Computed values

According to GGA-PBEsol, ZnHgCd2S4 in R3m has a volume of 23.4 Å³ per atom.

According to rev-vdW-DF2, Zn4WTi in P4/mmm has a volume of 14.6 Å³ per atom.

At the GGA-PBEsol level, Sc4PAs3 in Cmmm (-3% uniaxial strain along [010]) shows a volume of 18.9 Å³ per atom.

At the vdW-DF2 level, CsGeSbI6 in P312 (remark: doubtful: it relaxed to a cell whose proportions differ from the given one's by over 8%) shows a volume of 48.6 Å³ per atom.

According to GGA-PBEsol, AlFeVMo in P4mm has a volume of 13.4 Å³ per atom.

According to r²SCAN, SnRb2Cl4Br2 in I4/mmm has a volume of 31.2 Å³ per atom.

According to LDA, ZnMgSSe in R3m (at 0.5 GPa) has a volume of 22.1 Å³ per atom.

According to GFN1-xTB (tight binding), Al3BP3As in Pmm2 (-1% biaxial strain in the (001) plane) has a volume of 18.7 Å³ per atom.

At the GGA-PBEsol level, GaIn3N4 in Pm shows a volume of 14.4 Å³ per atom.

According to GGA-PBEsol, Mo2TaCN2 in Cm has a volume of 10.2 Å³ per atom.

According to PET-MAD-S 1.6 (machine-learned potential), GaIn5AsPSb4 in Cm (+0.5% uniaxial strain along [100]) has a volume of 31.1 Å³ per atom.

According to rMS-RPBEl, BiHgAs in P3m1 has a volume of 28.2 Å³ per atom.